Computed values

| Crystal | System | Functional | Remark | Thermochemical threshold energy at 0 K [eV] |
|---|---|---|---|---|
| the gas-phase dissociative electron attachment e⁻ + TaOCl2 → TaCl2⁻ + O | - | B2GP-PLYP-D3(BJ)//ωB97X-D3(BJ) | not checked against measurements; a ground state's spin is unsure | 6.71 |
| gas-phase dissociative ionization e⁻ + n-C3F7OCF=CF2 → CF2OCFCF2⁺ + C2F5 + 2 e⁻ | parent molecule: perfluoro(propyl vinyl ether) | r2SCAN-D4//ωB97X-D3(BJ) | - | 11.48 |
| the gas-phase ion-pair formation e⁻ + Ir(CO)(PH3) → Ir(PH3)⁻ + CO⁺ + e⁻ | - | CCSD(T)//ωB97X-D3(BJ) | not checked against measurements; a ground state's spin is unsure | 15.60 |
| the gas-phase dissociative electron attachment e⁻ + ZrCl4(thf) → ZrCl3(thf) + Cl⁻ | thf: tetrahydrofuran | ωB97M-V//ωB97X-D3(BJ) | not checked against measurements | 1.13 |
| gas-phase dissociative ionization e⁻ + RuCp(dmpd) → Ru(dmpd) + Cp⁺ + 2 e⁻ | dmpd: 2,4-dimethylpentadienyl | B2GP-PLYP-D3(BJ)//ωB97X-D3(BJ) | not checked against measurements | 13.92 |
| ion-pair process e⁻ + Mo(CF3)F5 → [MoF5]⁻ + [CF3]⁺ + e⁻ (gas phase) | - | B2GP-PLYP-D3(BJ)//ωB97X-D3(BJ) | not checked against measurements | 6.73 |
| gas-phase ion-pair formation e⁻ + Ga(Me-amd) → Ga⁺ + Me-amd⁻ + e⁻ | Me-amd: N,N'-dimethylacetamidinato | ωB97M-V//ωB97X-D3(BJ) | not checked against measurements | 7.84 |
| gas-phase reaction e + RhCl → Rh⁺ + Cl + 2e | - | r2SCAN-D4//ωB97X-D3(BJ) | not checked against measurements; an atom's spin-orbit lowering may be too small | 11.28 |
| gas-phase dissociative ionization e⁻ + SnCl(OMe) → Sn(OMe) + Cl⁺ + 2 e⁻ | - | B2GP-PLYP-D3(BJ)//ωB97X-D3(BJ) | not checked against measurements | 17.05 |
| the gas-phase dissociative ionization e⁻ + ZnMe(nPr) → Zn(nPr) + CH3⁺ + 2 e⁻ | - | CCSD(T)//ωB97X-D3(BJ) | not checked against measurements | 12.96 |
| Cl⁻ formation from gaseous WFCl by electron-induced ion-pair dissociation, leaving WF⁺ | - | ωB97M-V//ωB97X-D3(BJ) | not checked against measurements; a ground state's spin is unsure | 9.45 |
| the gas-phase ion-pair formation e⁻ + RuOBr3 → RuBr3⁺ + O⁻ + e⁻ | - | r2SCAN-D4//ωB97X-D3(BJ) | not checked against measurements; a ground state's spin is unsure | 11.95 |